Calculated properties

Q: What does transition-state theory on r2SCAN+rVV10 give for the reaction Ru(tmm)(CO)3 → Ru(tmm)(CO)2* + CO (Ru(tmm)(CO)3 = tricarbonyl(trimethylenemethane)ruthenium) at a full inhibitor layer of (dimethylamino)trimethylsilane (bound by SiMe3(NMe2) + H* → SiC3H9* + C2H7N; 2.3 per nm²) on hydroxylated rutile SnO<sub>2</sub>(110) surface, terminal OH density 4.7 nm⁻² and bridging OH density 4.7 nm⁻² (1.29 nm² surface unit cell, gas-phase pressure of 10 Pa) (remark: not checked against measurements; from a constrained structure, not a true saddle; sensitive to the slab's thickness; the final products' energy is unknown; with estimated vibrations)?
A: The lg(r<sub>net</sub> / s⁻¹) per site, competing pathways excluded, T = 150 °C is -50.7, the lg(r<sub>net</sub> / s⁻¹) per site, competing pathways excluded, T = 250 °C is -40.9 and the lg(r<sub>net</sub> / s⁻¹) per site, competing pathways excluded, T = 350 °C is -34.3.

Q: What does ωB97M-V//r2SCAN+rVV10 give for the reaction N-H* + Hf(NEtMe)4 → N-Hf(NEtMe)3* + HNEtMe (Hf(NEtMe)4 = tetrakis(ethylmethylamido)hafnium) on (101) surface of α-cristobalite SiO<sub>2</sub> at a coverage of 4.9 NH<sub>2</sub> nm⁻² (A = 1.63 nm² per cell) (remark: r2SCAN+rVV10 missed its lab check on barriers; the slab has a lower form; the surface is metastable, as it has a lower form)?
A: The energy barrier with respect to the adsorbed state is 0.53 eV and the saddle-point energy relative to the isolated reactants is -0.50 eV.

Task: estimate the transition-state theory on optB88-vdW//r2SCAN+rVV10 result for the reaction Ge-H* + Ru(dmbd)(CO)3 → Ge-Ru(CO)3(dmbd·H)* (Ru(dmbd)(CO)3 = tricarbonyl(2,3-dimethylbutadiene)ruthenium) on Si<sub>0.5</sub>Ge<sub>0.5</sub>(100)-2×1 surface with one hydrogen atom bonded to each end of every dimer (1.22 nm² surface unit cell, gas-phase pressure of 10 Pa) (remark: r2SCAN+rVV10 missed its lab check on sticking probabilities; one random arrangement of the alloy; the saddle may be that of another motion).
Answer: Arrhenius activation energy of the surface reaction starting from the adsorbed state at 250 °C 1.26 eV, log10 of the rate constant from the adsorbed state in s⁻¹ at 250 °C 0.3, log10 of the backward rate constant (s⁻¹) at 250 °C 1.7 and log10 of the gross forward rate per site in s⁻¹ at 250 °C, not corrected for the reverse reaction -7.5

Task: estimate the optB88-vdW//r2SCAN+rVV10 result for Mo(CO)6 adsorbed on a full inhibitor layer of diethyl sulfide (bound by Et2S → C2H5S* + C2H5*; 2.6 per nm²), less one molecule per cell, on bare (110) face of molybdenum (A = 1.54 nm² per cell) (remark: not checked against measurements; the adsorbed molecule has taken so much charge that it has all but reacted; the inhibitors move aside, over an unknown barrier; the reference layer relaxed to a lower form).
Answer: energy change on adsorption of the intact molecule (negative if bound) -3.39 eV

Task: estimate the HSE06-D3(BJ)//r2SCAN+rVV10 result for the reaction [C6H5FN]* + MoCl5 → Cl* + [C6H5FN]MoCl4 at a full inhibitor layer of FC6H4NH2 (bound by FC6H4NH2 + OH* → C6H5NF* + H2O; 3.6 per nm²) on a-Al<sub>2</sub>O<sub>3</sub> (7.2 OH/nm²) (A = 1.11 nm² per cell) (remark: not checked against measurements; from a constrained structure, not a true saddle; one patch of a glass that a learned potential made; the adsorbed precursor is ionized, so this holds only at about one per cell; the constraint may raise the top; the slab has a lower form).
Answer: energy barrier with respect to the adsorbed state 1.86 eV

Task: estimate the transition-state theory on rev-vdW-DF2//r2SCAN+rVV10 result for the reaction C3H8N* + H2O → NMe3 + OH* at a full inhibitor layer of trimethylamine (bound by NMe3 → C3H8N* + ½ H2; 3.2 per nm²) on bare (0001) face of ruthenium (1.57 nm² surface unit cell, gas-phase pressure of 10 Pa) (remark: r2SCAN+rVV10 missed its lab check on layers' densities and losses; includes a rearrangement of the surface).
Answer: Arrhenius activation energy of the surface reaction starting from the adsorbed state at 250 °C 0.89 eV and log10 of the rate constant from the adsorbed state in s⁻¹ at 250 °C 3.2

Q: What does transition-state theory on ωB97M-V//r2SCAN+rVV10 give for the reaction O-H* + Hf(OtBu)4 → O-Hf(OtBu)3* + tBuOH (Hf(OtBu)4 = tetrakis(tert-butoxo)hafnium) at a full inhibitor layer of (dimethylamino)trimethylsilane (bound by SiMe3(NMe2) + H* → SiC3H9* + C2H7N; 2.5 per nm²) on a-HfO<sub>2</sub> (6.7 OH/nm²) (1.19 nm² surface unit cell, gas-phase pressure of 10 Pa) (remark: not checked against measurements; a surface atom is drawn up, over an unknown barrier; an unconfirmed saddle; crowded by its periodic images; one patch of a glass that a learned potential made; the top may be a constrained point on the way into the layer; with estimated vibrations)?
A: The log10 of the rate constant from the adsorbed state in s⁻¹ at 250 °C is -2.9.

Q: What does transition-state theory on r2SCAN+rVV10 give for the reaction O-H* + MoCl5 → O-MoCl4* + HCl at a full inhibitor layer of bis(dimethylamino)dimethylsilane (bound by SiMe2(NMe2)2 + H* → SiC4H12N* + C2H7N; 2.0 per nm²) on model native oxide of Mo: a-MoO<sub>3</sub>, 4.1 OH nm⁻² (1.46 nm² surface unit cell, gas-phase pressure of 10 Pa) (remark: not checked against measurements; from a constrained structure, not a true saddle; its electronic state is in doubt; one patch of a glass that a learned potential made; with estimated vibrations)?
A: The log10 of the backward rate constant (s⁻¹) at 400 °C is 10.8 and the log10 of the reactive sticking coefficient at 400 °C is -3.1.

Q: What does rev-vdW-DF2//r2SCAN+rVV10 give for the reaction [C8H17O3P]H* + Hf(NMe2)4 → [C8H17O3P]Hf(NMe2)3* + HNMe2 (Hf(NMe2)4 = tetrakis(dimethylamido)hafnium) at a full inhibitor layer of octylphosphonic acid (bound by OctPO3H2 + NH2* → PC8H18O3* + NH3; 4.3 per nm²), less one molecule per cell, on amorphous Si<sub>3</sub>N<sub>4</sub>, surface groups: 4.3 NH<sub>2</sub>/nm² + 4.3 NH/nm² (A = 1.16 nm² per cell) (remark: not checked against measurements; from a constrained structure, not a true saddle; its edge-sharing tetrahedra may be unusually reactive; one patch of a glass that a learned potential made; the reference layer relaxed to a lower form; the slab has a lower form)?
A: The saddle-point energy relative to the isolated reactants is 0.83 eV and the energy barrier with respect to the adsorbed state is 1.44 eV.

Q: What does optB88-vdW//r2SCAN+rVV10 give for Mo(CO)6 adsorbed on a full inhibitor layer of butyltrihydroxysilane (bound by Si(nBu)(OH)3 → SiC4H11O3* + ½ H2; 5.6 per nm²), less one molecule per cell, on bare TiN(100) surface (A = 1.78 nm² per cell) (remark: not checked against measurements; its electronic state is in doubt)?
A: The energy change on adsorption of the intact molecule (negative if bound) is -0.80 eV.

Task: estimate the transition-state theory on r2SCAN+rVV10 result for the reaction MoCl5 → MoCl4* + Cl* at a full inhibitor layer of pinacolborane (bound by HBpin → BC6H12O2* + ½ H2; 2.7 per nm²), less one molecule per cell, on bare (110) face of tungsten (1.48 nm² surface unit cell, gas-phase pressure of 10 Pa) (remark: not checked against measurements; from a constrained structure, not a true saddle; other bonds change too; with estimated vibrations).
Answer: log10 of the backward rate constant (s⁻¹) at 400 °C 0.4

Task: estimate the r2SCAN+rVV10 result for the reaction Mo(CO)6 → MoC6O6(NH2)* (in which the surface's Si-N bond parts, with what it took from the surface in brackets) on NH<sub>2</sub>/H-terminated Si(100)-(2×1) (one of each per dimer, all NH<sub>2</sub> on the same side of the dimer row) (A = 1.18 nm² per cell) (remark: not checked against measurements).
Answer: reaction energy to the adsorbed products relative to the separated reactants (annealed surface) -0.22 eV

Q: What does transition-state theory on optB88-vdW//r2SCAN+rVV10 give for bis(cyclopentadienyl)dimethylhafnium adsorbed on a full inhibitor layer of butanethiol (bound by BuSH → C4H9S* + ½ H2; 6.1 per nm²) on bare (111) face of copper (A = 1.48 nm² per cell) (remark: not checked against measurements; with estimated vibrations)?
A: The 150 °C rate constant for desorption as the intact molecule, as log10(k/s⁻¹) is 11.6 and the 250 °C rate constant for desorption as the intact molecule, as log10(k/s⁻¹) is 12.8.

Task: estimate the r2SCAN+rVV10 result for the reaction Ru(tmm)(CO)3 → Ru(tmm)(CO)2* + CO* (Ru(tmm)(CO)3 = tricarbonyl(trimethylenemethane)ruthenium) at a full inhibitor layer of (dimethylamino)trimethylsilane (bound by SiMe3(NMe2) → SiC5H14N* + ½ H2; 1.9 per nm²) on bare Ir(111) (1.59 nm² cell) (remark: the inhibitors move aside, over an unknown barrier).
Answer: net Bader charge of the reacting Ru atom at the TS 0.71 e and net Bader charge of the reacting C atom at the TS 0.84 e

Task: estimate the transition-state theory on optB88-vdW//r2SCAN+rVV10 result for the reaction O-H* + Hf(NEtMe)4 → O-Hf(NEtMe)3* + HNEtMe (Hf(NEtMe)4 = tetrakis(ethylmethylamido)hafnium) on hydroxylated wurtzite ZnO(0001), with 5.6 bridging OH per nm² (1.08 nm² cell, gas at 10 Pa) (remark: r2SCAN+rVV10 missed its lab check on sticking probabilities; crowded by its periodic images; includes a rearrangement of the surface; other bonds change too; the polar slab has an unscreened field; with estimated vibrations).
Answer: lg(r<sub>net</sub> / s⁻¹) per site, competing pathways excluded, T = 150 °C 4.1, lg(r<sub>net</sub> / s⁻¹) per site, competing pathways excluded, T = 250 °C 4.1, lg(r<sub>net</sub> / s⁻¹) per site, competing pathways excluded, T = 350 °C 4.0 and lg(r<sub>net</sub> / s⁻¹) per site, competing pathways excluded, T = 450 °C 4.0

Task: estimate the transition-state theory on rev-vdW-DF2//r2SCAN+rVV10 (no better than guessing on published processes) result for the initial uptake of (cyclopentadienyl)tris(dimethylamido)zirconium with no inhibitor on clean TiN(100) versus amorphous HfO<sub>2</sub> with a surface OH density of 6.7 per nm² (precursor pressure at the surface 10 Pa) (remark: this method missed its lab check on sticking probabilities; first steps on ideal surfaces, not a film's selectivity; one patch of a glass that a learned potential made; this approach missed its lab check on selectivity; uptake on HfO2 may be too high; uptake on TiN(100) may be too high).
Answer: log10(rate on TiN(100) / rate on HfO<sub>2</sub>) at 150 °C 0.0 and log10(rate on TiN(100) / rate on HfO<sub>2</sub>) at 250 °C -1.2

Task: estimate the transition-state theory on ωB97M-V//r2SCAN+rVV10 result for MoF6 adsorbed on hydroxylated hexagonal La<sub>2</sub>O<sub>3</sub>(0001) (10.0 OH/nm²) (1.20 nm² surface unit cell, gas-phase pressure of 10 Pa) (remark: not checked against measurements; includes a surface proton's move; the slab has a lower form; the surface has many forms, and lower ones may exist).
Answer: log10(equilibrium coverage) of the molecularly adsorbed species at 250 °C, as a fraction of sites and with reactions neglected 0.0

Task: estimate the transition-state theory on HSE06-D3(BJ)//r2SCAN+rVV10 result for H2 adsorbed on amorphous TiO<sub>2</sub> (4.1 OH per nm²) after chemisorption of molybdenocene dihydride (MoCp2H2) as O-MoH(C<sub>5</sub>H<sub>5</sub>)<sub>2</sub>* at O-H* sites with release of H<sub>2</sub> (1.46 nm² surface unit cell, gas-phase pressure of 10 Pa) (remark: not checked against measurements; one patch of a glass that a learned potential made).
Answer: log10(equilibrium coverage) of the molecularly adsorbed species at 250 °C, as a fraction of sites and with reactions neglected -6.9

Task: estimate the transition-state theory on HSE06-D3(BJ)//r2SCAN+rVV10 (no better than guessing on published processes) result for the initial uptake of (1-ethyl-1,4-cyclohexadiene)(ethylbenzene)ruthenium with no inhibitor on oxidised-Co model wurtzite CoO(0001) with 5.7 bridging OH per nm² relative to amorphous SiO<sub>2</sub> with 4.1 OH per nm² (precursor pressure at the surface 10 Pa) (remark: r2SCAN+rVV10 missed its lab check on sticking probabilities; first steps on ideal surfaces, not a film's selectivity; one patch of a glass that a learned potential made; the limits are for a further step that takes 1 s or no time; the reference surface relaxed to a lower form; the slab has a lower form; this approach missed its lab check on selectivity; uptake on SiO2 is rough; uptake on oxidised Co may be too low).
Answer: lower limit of log10 of the uptake rate on oxidized Co over that on SiO<sub>2</sub> at 150 °C -11.1, lower limit of log10 of the uptake rate on oxidized Co over that on SiO<sub>2</sub> at 250 °C -9.7, lower limit of log10 of the uptake rate on oxidized Co over that on SiO<sub>2</sub> at 350 °C -8.2, upper estimate of the log10 relative uptake rate, surface-oxidized Co versus SiO<sub>2</sub>, at 150 °C -6.0, upper estimate of the log10 relative uptake rate, surface-oxidized Co versus SiO<sub>2</sub>, at 250 °C -1.8 and upper estimate of the log10 relative uptake rate, surface-oxidized Co versus SiO<sub>2</sub>, at 350 °C -0.1

Task: estimate the transition-state theory on optB88-vdW//r2SCAN+rVV10 result for the reaction Mo(PhEt)2 → C16H19Mo* + H* (by C-H scission; Mo(PhEt)2 = bis(ethylbenzene)molybdenum) on bare C54-TiSi2(001) (1.57 nm² cell, gas at 10 Pa) (remark: r2SCAN+rVV10 missed its lab check on sticking probabilities; a higher saddle may lie on the way; crowded by its periodic images; the slab has a lower form).
Answer: log10 of the backward rate constant (s⁻¹) at 250 °C 7.1

Q: What does r2SCAN+rVV10 give for the reaction MoO2Cl* + H2 → MoHO2* + HCl on wurtzite CoO(0001) with 5.7 bridging OH per nm² (a model of cobalt's native oxide), carrying the product of MoO2Cl2 → MoO2Cl* + Cl* (A = 1.40 nm² per cell) (remark: not checked against measurements)?
A: The energy barrier with respect to the adsorbed state is 1.34 eV, the saddle-point energy relative to the isolated reactants is 1.20 eV, the ΔE<sub>r</sub> for forming the adsorbed products from the non-interacting reactants is 1.09 eV, the ΔE<sub>rxn</sub> (separated reactants → separated products) is 1.33 eV and the energy of desorption of the volatile product is 0.23 eV.

Task: estimate the rev-vdW-DF2//r2SCAN+rVV10 result for the reaction Ru(EtCp)(dmpd) → C14H19Ru* + H* (by C-H scission; Ru(EtCp)(dmpd) = (2,4-dimethylpentadienyl)(ethylcyclopentadienyl)ruthenium) on amorphous WO3 with 4.1 OH per nm² (a model of tungsten's native oxide) (1.46 nm² cell) (remark: r2SCAN+rVV10 missed its lab check on barriers; from a constrained structure, not a true saddle; one patch of a glass that a learned potential made).
Answer: energy barrier with respect to the adsorbed state 2.03 eV and saddle-point energy relative to the isolated reactants 1.11 eV

Q: What does r2SCAN+rVV10 give for bis(ethylcyclopentadienyl)ruthenium adsorbed on a full inhibitor layer of (dimethylamino)trimethylsilane (bound by SiMe3(NMe2) → SiC5H14N* + ½ H2; 2.0 per nm²) on bare (111) face of rhodium (A = 0.99 nm² per cell) (remark: crowded by its periodic images; r2SCAN+rVV10's magnetism here may be an artefact)?
A: The closest H···H contact between the adsorbed molecule and the inhibitor layer is 2.15 Å, the Δz of the precursor's Ru from the undisturbed layer's top heavy atom, positive above it is 1.0 Å and the total Bader charge of the adsorbed molecule is -0.02 e.

Q: What does HSE06-D3(BJ)//r2SCAN+rVV10 give for an inhibitor layer of aniline (bound by aniline + OH* → C6H6N* + H2O) on GaN(0001) with θ(OH) = 0.75 and θ(H<sub>2</sub>O) = 0.25 per top-layer Ga atom (A = 1.05 nm² per cell) (remark: r2SCAN+rVV10 missed its lab check on layers' densities and losses; sensitive to the site; some protons have moved; the slab has a lower form; this layer may not form)?
A: The ΔE per molecule added, θ = 0 → 1 nm⁻² is -0.06 eV.